When Sn₂Pb₃Se₅(11-20) surface (space group R-3m) (8.5 Å thick layer) is calculated with r2SCAN, the E_vac − E_VBM is 4.57 eV.
We ran vdW-DF2 on In₄P₂AsSb(11-20) surface (space group P3m1) (8.6 Å thick layer) and found that its E_vac − E_VBM is 5.30 eV.
When an ultrathin sheet of Pt₂VMoSe₈ (space group P2) (layer count 1) is calculated with rVV10, the E_vac − E_VBM is 5.06 eV.
When ZnMgS₂(11-20) surface (space group P3m1) (7.8 Å thick layer) is calculated with HSE06, the E_vac − E_VBM is 7.02 eV.